DFT results

hybrid DFT (HSE06) gives CH2_Se defect in free-standing single-layer 2H-WSe2 (remark: a lower bound, as the guest's own compounds aren't counted; not checked against measurements) a charge-neutral formation energy, W-rich limit, C from graphite, H from the H2 molecule of 0.86 eV and a charge-neutral formation energy, Se-rich limit, C from graphite, H from the H2 molecule of 1.83 eV.